compound & method & remark & result \\
\hline
the gas-phase reaction Rh(EtCp)(C2H4)2 + H2 → RhH(C2H4)2 + EtCpH & ωB97M-V//PBE0-D3(BJ) & not checked against measurements; oxidative addition wasn't searched & activation enthalpy at 298 K (one step, from separated reactants) 175.9 kJ/mol; Gibbs energy of activation at 298 K and 1 bar (one step, from separated reactants) 208 kJ/mol; Gibbs energy of activation at 500 K and 1 bar (one step, from separated reactants) 232 kJ/mol; Gibbs energy of activation at 700 K and 1 bar (one step, from separated reactants) 257 kJ/mol \\
SiH$_{2}$Cl$_{2}$ + CH$_{3}$OH → SiH$_{2}$ClOCH$_{3}$ + HCl (gas-phase protonolysis) & CCSD(T)//ωB97X-D3(BJ) & the same calculation in ωB97M-V missed its lab check on activation energies; part of the path wasn't followed, so the barrier may be higher & activation enthalpy at 298 K (from separated reactants, singlet path) 40.2 kJ/mol \\
WF$_{6}$ + HCl → WClF$_{5}$ + HF (gas-phase protonolysis) & PBE0-D3(BJ)//ωB97X-D3(BJ) & the same calculation in ωB97M-V missed its lab check on activation energies; part of the path wasn't followed, so the barrier may be higher & activation enthalpy at 298 K (from separated reactants, singlet path) 98.3 kJ/mol \\
the gas-phase reaction GaBr3 + NH3 → GaBr2(NH2) + HBr & CCSD(T)//ωB97M-V & not checked against measurements; the saddle lies below the separated products; the barrier from the reactants' complex may be much higher & activation enthalpy at 298 K (one step, from separated reactants) 48.6 kJ/mol \\